DFT results

We ran r²SCAN on ScAu$_2$Sb [P4/mmm] and found that its per-atom electron population of the occupied Sc(3d) states is 2.0, its centre of gravity of the occupied Sc 3d states with respect to the Fermi energy is -2.44 eV, its per-atom electron population of the occupied Au(5d) states is 9.7, its centre of gravity of the occupied Au 5d states with respect to the Fermi energy is -4.66 eV, its per-atom electron population of the occupied Sb(5s) states is 1.7 and its centre of gravity of the occupied Sb 5s states with respect to the Fermi energy is -9.83 eV.

We ran r²SCAN on Y$_2$Sc [I4/mmm] and found that its per-atom electron population of the occupied Y(4d) states is 2.2, its centre of gravity of the occupied Y 4d states with respect to the Fermi energy is -0.93 eV, its per-atom electron population of the occupied Sc(3d) states is 1.7 and its centre of gravity of the occupied Sc 3d states with respect to the Fermi energy is -0.81 eV.

We ran r²SCAN on Ca6Mg5Al [Immm] and found that its per-atom electron population of the occupied Al(3p) states is 3.6 and its centre of gravity of the occupied Al 3p states with respect to the Fermi energy is -1.17 eV.

When Sr$_2$Y$_2$Si$_2$O [I4/mmm] is calculated with r²SCAN, the per-atom electron population of the occupied Y(4d) states is 1.8, the centre of gravity of the occupied Y 4d states with respect to the Fermi energy is -3.06 eV, the per-atom electron population of the occupied Si(3p) states is 3.8, the centre of gravity of the occupied Si 3p states with respect to the Fermi energy is -1.52 eV, the per-atom electron population of the occupied O(2p) states is 5.0 and the centre of gravity of the occupied O 2p states with respect to the Fermi energy is -5.57 eV.